First-principles data

Formula, Theory, Remark, Bond dissociation energy at 0 K [eV]
gas-phase dissociation ZrMeF3 → ZrF3 + CH3, PBE0-D3(BJ)//ωB97X-D3(BJ), not checked against measurements, 3.09
gas-phase dissociation InMe2(OSiH3) → InMe2 + SiH3O, ωB97M-V//ωB97X-D3(BJ), not checked against measurements, 4.28